Crystal & Space group & Case & Method & Magnetic moment of H [μB] \\
\hline
Co & Fm-3m & adsorbed atomic H on the (111) surface, unreconstructed, with the B step (close-packed, with a triangular microfacet), on the vicinal (332) surface with terraces 11.3 Å wide, one H per 7.3 Å of step, with H in the terrace's middle, in an fcc hollow, bonded to 3 Co of the terrace & GGA-PBEsol & 0.0 \\